ordered In0.25Al0.75P [P-43m], Sn_{In}, ordered alloy by HSE -> shortest Sn–P bond length, q = +1 2.51 Å, tin displacement from the lattice site in the +1 charge state 0.01 Å